Simulation summary

crystal  symmetry  system  method  result
Ga₆As₃PN₂  P1  -  DFT-PBEsol  volume 17.7 Å3/atom
(112̄0)-oriented AlGaN₂ surface  P3m1  6.3 Å slab  HSE06@PBE  theoretical E_g (direct) 3.398 eV